DFT results

Calculations on LiTaO3 (space group R-3c) with AM05 yield a hole mass (harmonic mean over directions) of 1.691 m_e.
With GGA-PBE, we obtain for Al3PAsSb (space group Cm) a hole mass (harmonic mean over directions) of 0.234 m_e.